Simulation summary

1. alpha-alumina (R-3c, rhombohedral), Ca–vacancy defect pair (Ca_{Al}–V_{O}), q = +2, S = 1/2, approximately C1 symmetry: DFT-HSE06 net spin on all the Al atoms -0.02 electrons, net spin on all the Ca atoms 0.00 electrons, net spin on all the O atoms 1.02 electrons
2. wurtzite AlN (P63mc), Zn on Al's site, charge 0, spin 1/2, about C3v symmetry: PBEsol on HSE06 geometries net spin on all the Al atoms 0.02 electrons, net spin on all the N atoms 0.92 electrons, net spin on all the Zn atoms 0.06 electrons